compound & space group & functional & reflectance (450 nm) [%] & reflectance (550 nm) [%] & reflectance (633 nm) [%] & reflectance (650 nm) [%] \\
\hline
Sr₅AgAu₂ & I4/mcm & r²SCAN & 69 & 73 & 70 & 71 \\